## pre-fluorinated monoclinic HfO2(-111) (rearranged, F-bearing) that has lost 0.8 O/nm² and gained 2 F in place of each lost atom, 1.31 nm² cell
r2SCAN+rVV10 results
remark: a rebuilt layer, which a real surface needn't reach
mean net atomic charge (Bader) of added F with 3 Hf neighbours: -0.75 e
d(F-Hf), mean for added F bonded to 3 Hf: 2.302 Å

## a-Si3N4 with mixed NH2/NH termination (restructured, 2.6 NH2 groups/nm² exchanged for F), 1.16 nm² cell
r2SCAN+rVV10 results
remark: one patch of a glass that a learned potential made
mean net atomic charge (Bader) of added F with 1 Si neighbours: -0.88 e
d(F-Si), mean for added F bonded to 1 Si: 1.596 Å

## HCl-covered AlN(10-10) (1.1 HCl/nm², initially bare), 0.93 nm² cell
r2SCAN+rVV10 results
mean net atomic charge (Bader) of added Cl with 1 Al neighbours: -0.85 e
d(Cl-Al), mean for added Cl bonded to 1 Al: 2.142 Å

## pristine rutile TiO2(110) after adsorption of 2.6 HF/nm², 1.15 nm² cell
r2SCAN+rVV10 results
remark: a rebuilt layer, which a real surface needn't reach; sensitive to the slab's thickness
mean net atomic charge (Bader) of added H with 1 O neighbours: 0.63 e
d(H-O), mean for added H bonded to 1 O: 0.973 Å

## a rearranged form of amorphous Al2O3 with F, after adsorbing 5.4 HF per nm², 1.11 nm² cell
r2SCAN+rVV10 results
remark: a rebuilt layer, which a real surface needn't reach; one patch of a glass that a learned potential made
mean net atomic charge (Bader) of added H with 1 O neighbours: 0.64 e
d(H-O), mean for added H bonded to 1 O: 0.993 Å

## initially bare wurtzite-structure ZnO(10-10) in which each of 0.7 O per nm² has been replaced by 2 Cl, 1.34 nm² cell
r2SCAN+rVV10 results
mean net atomic charge (Bader) of added Cl with 3 Zn neighbours: -0.63 e
d(Cl-Zn), mean for added Cl bonded to 3 Zn: 2.392 Å

## hydroxyl-terminated monoclinic ZrO2(-111) with 4.5 bridging OH/nm², loaded with 1.5 HF/nm², 1.33 nm² cell
r2SCAN+rVV10 results
remark: a rebuilt layer, which a real surface needn't reach
mean net atomic charge (Bader) of added F with 1 Zr neighbours: -0.78 e
d(F-Zr), mean for added F bonded to 1 Zr: 2.045 Å

## hydroxyl-covered β-Ga2O3(010) (5.8 bridging and 5.8 terminal OH/nm²) after OH-to-F ligand exchange at 11.6 sites/nm², 1.37 nm² cell
r2SCAN+rVV10 results
remark: a rebuilt layer, which a real surface needn't reach
mean net atomic charge (Bader) of added F with 2 Ga neighbours: -0.74 e
d(F-Ga), mean for added F bonded to 2 Ga: 1.893 Å

## rearranged configuration of a-SiO2 with free surface OH after HCl adsorption at 5.5 molecules/nm², 1.45 nm² cell
r2SCAN+rVV10 results
remark: a rebuilt layer, which a real surface needn't reach; one patch of a glass that a learned potential made
mean net atomic charge (Bader) of added H with 1 O neighbours: 0.64 e
d(H-O), mean for added H bonded to 1 O: 0.999 Å

## initially bare Si(100), with buckled dimers (p(2×2)), after adsorbing 0.8 HBr per nm², 1.18 nm² cell
r2SCAN+rVV10 results
mean net atomic charge (Bader) of added Br with 1 Si neighbours: -0.70 e
d(Br-Si), mean for added Br bonded to 1 Si: 2.246 Å

## initially bare Al(110), after adsorbing 17.8 O per nm², 0.90 nm² cell
r2SCAN+rVV10 results
remark: a rebuilt layer, which a real surface needn't reach
mean net atomic charge (Bader) of added O with 3 Al neighbours: -1.75 e
d(O-Al), mean for added O bonded to 3 Al: 1.842 Å

## Cu(100) slab, initially bare, with O surface coverage of 7.9 atoms per square nanometre, 1.01 nm² cell
r2SCAN+rVV10 results
mean net atomic charge (Bader) of added O with 4 Cu neighbours: -1.05 e
d(O-Cu), mean for added O bonded to 4 Cu: 1.916 Å

## HF-covered GaN(10-10) (6.1 HF/nm², initially bare), 0.99 nm² cell
r2SCAN+rVV10 results
mean net atomic charge (Bader) of added H with 1 N neighbours: 0.44 e
d(H-N), mean for added H bonded to 1 N: 1.026 Å

## OH-terminated amorphous InGaZnO4 (restructured, HCl uptake of 1.7 molecules nm⁻²), 1.16 nm² cell
r2SCAN+rVV10 results
remark: a rebuilt layer, which a real surface needn't reach; one patch of a glass that a learned potential made
mean net atomic charge (Bader) of added Cl with 1 Ga neighbours: -0.62 e
d(Cl-Ga), mean for added Cl bonded to 1 Ga: 2.179 Å